DFT results

Calculations on HfOZr4(11-3) surface (space group C2/c) with r2SCAN yield a surface energy σ of 1.99 J/m². With r2SCAN, we obtain for LiMo2O8Sm(100) surface (space group P2/c) a surface energy σ of 0.28 J/m².